| crystal | space group | functional | remark | excess enthalpy over a mechanical mixture of P4/nmm ZnHfBi and P4/nmm ZnHfSb [meV atom⁻¹] |
|---|---|---|---|---|
| Zn4Hf4Bi3Sb | I4mm | BEEF-vdW | doubtful: it includes the strain energy of another functional's geometry | 6.088 |